According to rev-vdW-DF2, the dissociation of adsorbed MoI₂ into adsorbed MoI and I on N-precovered Mo(110) (10.7 N atoms per nm²) (surface cell area 1.12 nm²) (remark: this method missed its lab check on clean surfaces' barriers; the layer rearranges into a lower form than its reference; the surface itself rearranges; the layer has a lower arrangement that the search missed; the barrier may be too high, as the path starts above the reactants' lowest state; the layer rearranges into a higher form than its reference, and a lower one may exist) has an activation barrier for the back reaction starting from separately adsorbed products of 1.56 eV. According to RPBE//rev-vdW-DF2, H₂ dissociation (H₂* → 2 H*) on Ru(0001) with 2.5 preadsorbed Cp ligands per nm² (surface cell area 1.59 nm²) (remark: the top lies below the separated reactants or products) has an activation barrier for the back reaction starting from separately adsorbed products of 0.84 eV and a transition-state energy relative to the gas-phase reactant of -0.23 eV. At the rev-vdW-DF2 level, the reaction Ir(acac)3* → Ir(CH3C(O)CC(CH3)O)(acac)2* + H* on Ir(111) precovered with 15.5 Si per nm² (1.61 nm² cell, acac: acetylacetonate) (remark: this method missed its lab check on clean surfaces' barriers; an adsorbed state may be short-lived) shows an activation barrier for the back reaction starting from separately adsorbed products of 2.29 eV. At the r2SCAN+rVV10//rev-vdW-DF2 level, the splitting of surface-bound H₂O into adsorbed OH and one hydrogen adatom on the aluminum-terminated (100) face of RuAl precovered with 20.5 oxygen atoms per square nanometer (surface cell area 1.07 nm²) (remark: the same calculation in rev-vdW-DF2 missed its lab check on clean surfaces' barriers; the surface itself rearranges; an adsorbed state may be short-lived; the layer rearranges into a higher form than its reference, and a lower one may exist; the layer has a lower arrangement that the search missed; the barrier may be too high, as the path starts above the reactants' lowest state; may include a further rebuilding of the surface) shows an activation barrier for the back reaction starting from separately adsorbed products of 4.56 eV. According to rev-vdW-DF2, the reaction C2H2* → CHC* + H* on Al/Ni-terminated NiAl(110) precovered with 12.8 Al per nm² (0.94 nm² cell) (remark: this method missed its lab check on clean surfaces' barriers; an adsorbed state may be short-lived; the barrier may be too high, as the path starts above the reactants' lowest state) has an activation barrier for the back reaction starting from separately adsorbed products of 0.69 eV. According to optB88-vdW//rev-vdW-DF2, the dissociation of adsorbed RhCl₂ into adsorbed RhCl and Cl on Si-precovered Rh(111) (15.9 Si atoms per nm²) (surface cell area 1.01 nm²) (remark: the same calculation in rev-vdW-DF2 missed its lab check on clean surfaces' barriers) has an activation barrier for the back reaction starting from separately adsorbed products of 0.33 eV and a ΔΔE_TS (covered − clean, each vs. gas phase) of -0.61 eV. At the r2SCAN+rVV10//rev-vdW-DF2 level, the reaction Co(CH3NC(CH3)NCH2)* → Co* + CH3NC(CH3)NCH2* on Co/Si-terminated CoSi(100) precovered with 6.8 SiCl per nm² (surface cell area 1.17 nm²) (remark: the same calculation in rev-vdW-DF2 missed its lab check on clean surfaces' barriers; the layer rearranges into a higher form than its reference, and a lower one may exist; an adsorbed state may be short-lived; the layer has a lower arrangement that the search missed; the saddle has no imaginary mode on a rigid slab; the energy of spin polarization is rev-vdW-DF2's; the layer rearranges into a lower form than its reference; the slab's lower magnetic state isn't used) shows an activation barrier for the back reaction starting from separately adsorbed products of 0.66 eV. At the rev-vdW-DF2 level, *Al(CH₃)₃ decomposition to *Al(CH₃)₂ + *CH₃ over the Al-terminated (001) facet of θ-phase CuAl₂ with acetylacetonate (acac) preadsorbed at 2.2 nm⁻² (1.83 nm² cell, acac: acetylacetonate) (remark: this method missed its lab check on clean surfaces' barriers; the surface itself rearranges; the layer rearranges into a higher form than its reference, and a lower one may exist; the layer has a lower arrangement that the search missed; the barrier may be too low, as DFT didn't follow the whole path; getting through the layer probably has a higher barrier) shows an activation barrier for the back reaction starting from separately adsorbed products of 1.53 eV. According to RPBE//rev-vdW-DF2, bond scission in SiH₃Br* yielding SiH₃* + Br* on TiSi₂(111) (Strukturbericht C54, Si-terminated, 17.6 preadsorbed Si* per nm²) (surface cell area 1.36 nm²) (remark: the surface itself rearranges; the layer rearranges into a lower form than its reference; the layer has a lower arrangement that the search missed; counts from the reactant's rearranged layer; the search may have missed a lower arrangement of the layer) has an activation barrier for the back reaction starting from separately adsorbed products of 2.02 eV. According to r2SCAN+rVV10//rev-vdW-DF2, the reaction MoCl* → Mo* + Cl* on Si-terminated tetragonal MoSi2(112) precovered with 7.3 Si per nm² (surface cell area 1.24 nm²) (remark: the same calculation in rev-vdW-DF2 missed its lab check on clean surfaces' barriers; the surface itself rearranges; the layer rearranges into a lower form than its reference; the saddle has no imaginary mode on a rigid slab; the layer rearranges into a higher form than its reference, and a lower one may exist; the search may have missed a lower arrangement of the layer; the products may have a lower form, or attract) has an activation barrier for the back reaction starting from separately adsorbed products of 0.30 eV. At the r2SCAN+rVV10//rev-vdW-DF2 level, the reaction SiH4* → SiH3* + H* on Ni/Si-terminated NiSi(111) precovered with 1.3 (Cp) per nm² (surface cell area 1.54 nm²) (remark: the same calculation in rev-vdW-DF2 missed its lab check on clean surfaces' barriers; the barrier may be too low, as DFT didn't follow the whole path; the top lies below the separated reactants or products) shows an activation barrier for the back reaction starting from separately adsorbed products of 1.43 eV and a transition-state energy relative to the gas-phase reactant of -0.31 eV. According to rev-vdW-DF2, the reaction CHC* → CH* + C* on Al/Sc-terminated Al3Sc(111) precovered with 13.8 N per nm² (surface cell area 1.16 nm²) (remark: this method missed its lab check on clean surfaces' barriers; the surface itself rearranges; the layer rearranges into a higher form than its reference, and a lower one may exist; an adsorbed state may be short-lived; an adsorbed atom has sunk below the surface; the layer has a lower arrangement that the search missed; the barrier may be too high, as the path starts above the reactants' lowest state; counts from the reactant's rearranged layer; the top may be too high, as its layer is in a higher form than the reactant's; the layer is metastable) has an activation barrier for the back reaction starting from separately adsorbed products of 2.29 eV.